First-principles data

formula, symmetry, case, theory, quadrupole coupling eQVzz/h of ²⁷Al [MHz], net spin on the atom (in its Voronoi cell) [electrons]
wurtzite aluminum nitride, #186, "pair made of zirconium incorporated on the aluminum sublattice and oxygen incorporated on the nitrogen sublattice (Zr(Al)–O(N)), charge -1, spin 1/2, about Cs symmetry, nucleus: Al with 4 N at 1.85 to 1.89 Å, 3.32 Å from the atom with the most spin, mean of 2 alike", PBEsol on HSE06 geometries, -2.31, 0.007